HSE06 gives a (100) slab of Li₂AcBS₄ (space group I4̄2m, no. 121) (15.8 Å thick film) a computed smallest direct gap of 2.812 eV. mTASK predicts that a neutral Al-on-Ru antisite defect in MoRu₄Al₃ (space group P4/mmm, no. 123) (cell size N_atoms = 32) (remark: doubtful: the average over energy may be far from the value at the Fermi level itself, and can even change the other way) has a density of states within about 0.4 eV of the Fermi level of 0.273 states/eV per atom. r2SCAN gives a neutral missing Zn atom (site 1 of 3) in CdZn₃Te₄ (space group P1, no. 1) (cell size N_atoms = 32) a computed widest gap near the Fermi level of 1.640 eV and a computed gap between filled and empty levels of 0.000 eV. SOGGA gives the (110) surface of RbKCdO2 (space group I4mm) (8.5 Å film) (remark: doubtful: it includes the strain energy of another functional's geometry) a surface energy of 0.2 J/m2. r2SCAN gives a (010) slab of Hf₃BSe₃ (space group P2₁/m, no. 11) (5.3 Å thick film) a work function of 4.3 eV. r2SCAN gives La₃ScO (space group R3̄m, no. 166) a density of states within about 0.4 eV of the Fermi level of 0.946 states/eV per atom. HSE12s predicts that a neutral C-on-Si antisite defect (site 6 of 10) in GeSi₁₃C₂ (space group Cm, no. 8) (cell size N_atoms = 32) has a density of states within about 0.4 eV of the Fermi level of 0.049 states/eV per atom. r2SCAN predicts that a (001)-oriented slab of AuCuIn (thickness ≈ 14 Å, indices referred to the ordered cell, Sn substituted for the outermost In) (remark: doubtful) has a work function of 4.5 eV. HSE06 gives Sb replacing Se (site 1 of 3) in Cd₇Se₃Te₄ (space group R3m, no. 160) (1/9 substitution) (remark: doubtful: a missing or small moment may come from starting with too little spin, or none) a computed widest gap near the Fermi level of 1.042 eV, a computed gap between filled and empty levels of 0.000 eV, a net spin moment of the cell of 0.000 μB and a largest spin moment on one atom of 0.000 μB. TM predicts that a (112̄0) slab of CaAuAs (space group P6₃mc, no. 186) (4.4 Å thick film) has an ionization potential of 4.1 eV. PBEsol gives a neutral Cr-on-Rh antisite defect (next to 4 Cr and 8 Rh) in Cr₂Rh₃ (space group I4/mmm, no. 139) (cell size N_atoms = 25) a density of states within about 0.4 eV of the Fermi level of 1.118 states/eV per atom, a spin polarisation near the Fermi level of 0.65 %, a net spin moment of the cell of 1.761 μB and a largest spin moment on one atom of 1.498 μB. mTASK gives Rb₃PdF₅ (space group P4/mbm, no. 127) a computed gap between filled and empty levels of 3.301 eV. HSE06 gives the (100) surface of In2Ga2AlN5 (space group C2) (7.4 Å film) an ionization potential of 4.6 eV. r2SCAN gives CaPtGeSi₂ (space group I4mm, no. 107) a lattice constant a of 4.279 Å and a lattice constant c of 10.02 Å. r2SCAN gives Cd replacing In (site 2 of 2) in Mg₁₂PtIn₃ (space group P4/mmm, no. 123) (1/6 substitution) a substitution energy of 0.2 eV. r2SCAN gives Re replacing Ta in CsB₂TaO₆ (space group Pmn2₁, no. 31) (1/4 substitution) (remark: doubtful) a largest spin moment on one atom of 1.012 μB. EAM (force field) predicts that TaW4 (space group I4/m) has a volume of 16 Å³/atom. PBEsol predicts that a (010) slab of CdZnS₂ (space group Cm, no. 8) (3.9 Å thick film) has an ionization potential of 6.0 eV. LDA predicts that Li6P2Te7Se (space group Pm) (remark: doubtful: it includes the strain energy of another functional's geometry) has an energy of mixing from Li3PSe4 and Li3PTe4 in the Pmn21 structure of 5.027 meV/atom. PBEsol predicts that Sc₂GeN (space group P6₃/mmc, no. 194) has a bulk modulus of 131 GPa. r2SCAN predicts that a neutral missing Ba atom in BaPtP₂ (space group P2/m, no. 10) (cell size N_atoms = 32) has a density of states within about 0.4 eV of the Fermi level of 0.266 states/eV per atom. PBEsol predicts that Ba5Mg4Ga (space group P4/mmm) has a formation energy of -0.1 eV/atom. mBEEF predicts that a (001) slab of YNiIn₂ (space group Cmcm, no. 63) (7.3 Å thick film) has a work function of 4.1 eV. PBEsol predicts that the (110) surface of YbAu2 (space group I4/mmm) (7.8 Å film) has a work function of 3.6 eV. MS-PBEl predicts that Cu replacing Fe in W₂FeB₂ (space group P4/mbm, no. 127) (1/6 substitution) has a density of states within about 0.4 eV of the Fermi level of 0.418 states/eV per atom, a spin polarisation near the Fermi level of -9.55 %, a net spin moment of the cell of 9.663 μB and a largest spin moment on one atom of 1.786 μB. r2SCAN predicts that Zr₄Fe₂Pt₂SbAs₃ (space group C2, no. 5) has a hole mass (harmonic mean over directions) of 1.127 m_e and an energy of mixing from Zr2FePtSb2 and Zr2FePtAs2 in the I-42d structure of 17.19 meV/atom. r2SCAN gives Sn replacing Ti (7-fold site) in Ti₅Se₄ (space group I4/m, no. 87) (1/15 substitution) a substitution energy of 3.2 eV. vdW-DF3-opt1 gives a (010)-oriented slab of La₅FeAg₂ (thickness ≈ 12 Å, indices referred to the ordered cell, Y substituted for the outermost La) a work function of 3.3 eV. r2SCAN-L predicts that MgYbGa₄ (space group P6̄m2, no. 187) (remark: doubtful) has a density of states within about 0.4 eV of the Fermi level of 0.187 states/eV per atom. rMS-RPBEl predicts that a (101) slab of B11 TiAg (10.8 Å thick film) has a work function of 3.9 eV. MACE-MPA-0+D3(BJ) (machine-learned potential) predicts that a neutral missing Se atom (site 3 of 3) in PdSe₆Br₂ (space group P1̄, no. 2) (27-atom supercell, referenced to the pure elements) has a formation energy of 0.8 eV. r2SCAN predicts that a neutral missing Mg atom in MgScIr₄Ga₂ (space group P4/mmm, no. 123) (cell size N_atoms = 32) has a density of states within about 0.4 eV of the Fermi level of 0.297 states/eV per atom.